| crystal | system | method | remark | Arrhenius activation energy for molecular desorption (250 °C) [eV] | log10 of the first-order rate constant for molecular desorption in s⁻¹ at 150 °C | log10 of the first-order rate constant for molecular desorption in s⁻¹ at 250 °C | log10 of the first-order rate constant for molecular desorption in s⁻¹ at 350 °C |
|---|---|---|---|---|---|---|---|
| a-SiO2 with an OH site density of 4.1 sites/nm² | tetrakis(dimethylamido)hafnium adsorbed on a full inhibitor layer of bis(dimethylamino)dimethylsilane (bound by SiMe2(NMe2)2 + H* → SiC4H12N* + C2H7N; 2.1 per nm²), less one molecule per cell,, A = 1.45 nm² per cell | transition-state theory on optB88-vdW//r2SCAN+rVV10 | not checked against measurements; one patch of a glass that a learned potential made; the reference layer relaxed to a lower form; the slab has a lower form; with estimated vibrations | 1.01 | 7.0 | 9.3 | 10.9 |